Simulation summary

When a Ru dopant on an Al site in AlN (charge -1, spin 1, about C3v symmetry, nucleus: Al with 4 N at 1.86 to 1.93 Å, 3.21 Å from the atom with the most spin, mean of 3 alike) is calculated with PBEsol on HSE06 geometries (remark: the ground state is unsure; the isotropic part lacks core polarization), the a_iso(²⁷Al) is 5.72 MHz and the ²⁷Al anisotropic hyperfine constant b (A∥ = a + 2b) is 0.50 MHz. We ran DD-PBE0 on HSE06 geometries on an Al dopant on a Sn site complexed with an Al dopant on a Sn site in cassiterite (SnO2) (charge 0, spin 1, about C1 symmetry, nucleus: Al with 6 O at 1.87 to 2.17 Å, part of the defect, 2.17 Å from the atom with the most spin) (remark: the isotropic part lacks core polarization) and found that its a_iso(²⁷Al) is -5.45 MHz and its ²⁷Al anisotropic hyperfine constant b (A∥ = a + 2b) is 0.51 MHz. We ran DD-PBE0 on HSE06 geometries on Ni in an interstitial position in sapphire (Al2O3) (charge +1, spin 1/2, about Ci symmetry, nucleus: Al with 6 O at 1.83 to 1.99 Å, 3.7 Å from the atom with the most spin, mean of 2 alike) (remark: the isotropic part lacks core polarization) and found that its a_iso(²⁷Al) is -1.19 MHz and its ²⁷Al anisotropic hyperfine constant b (A∥ = a + 2b) is 0.35 MHz. We ran PBEsol on HSE06 geometries on an Al dopant on a Zr site complexed with an Al dopant on a Zr site in monoclinic ZrO2 (P2_1/c) (charge -1, spin 1/2, about C1 symmetry, nucleus: Al with 4 O at 1.84 to 1.88 Å, part of the defect, 2.65 Å from the atom with the most spin) (remark: this charge is never the stable one; the isotropic part lacks core polarization) and found that its a_iso(²⁷Al) is -11.6 MHz and its ²⁷Al anisotropic hyperfine constant b (A∥ = a + 2b) is 0.47 MHz. When an Al dopant on a Hf site complexed with a N dopant on an O site in polar orthorhombic HfO2 (Pca2_1) (charge -1, spin 1/2, on the O site with 3 Hf at a mean 2.10 Å, about C1 symmetry, nucleus: Al with 5 O at 1.92 to 2.09 Å and 1 N at 1.97 Å, part of the defect, 1.97 Å from the atom with the most spin) is calculated with r2SCAN on HSE06 geometries (remark: the electron may be partly the host's own; the isotropic part lacks core polarization), the a_iso(²⁷Al) is -38.6 MHz and the ²⁷Al anisotropic hyperfine constant b (A∥ = a + 2b) is 0.76 MHz. When Al on Zr's site next to La on Zr's site in HfZrO4 (Pc) (polar orthorhombic phase, Hf and Zr in alternate (001) planes, charge -1, spin 1/2, about C1 symmetry, nucleus: Al with 4 O at 1.82 to 1.87 Å, part of the defect, 2.82 Å from the atom with the most spin) is calculated with HSE06 (remark: this charge is never the stable one; the isotropic part lacks core polarization), the a_iso(²⁷Al) is -11.9 MHz and the ²⁷Al anisotropic hyperfine constant b (A∥ = a + 2b) is 0.78 MHz.